Calculated properties

Pt–InAs(110) interface
functional: r2SCAN with HSE06 band edges
remark: this method failed a lab check: a barrier's change between two contacts on one III–V crystal; this method failed a lab check: a barrier's change between two nitrides or other such compounds on Si or Ge
n-type Schottky barrier: -0.344 eV
p-type Schottky barrier: 0.593 eV

face-centered cubic Pt(111) contact to scheelite-type CaWO4(101)
functional: r2SCAN+rVV10 with HSE06 band edges
remark: this method failed a lab check: a barrier's change between two metals on one substrate
n-type Schottky barrier: 2.63 eV
p-type Schottky barrier: 2.95 eV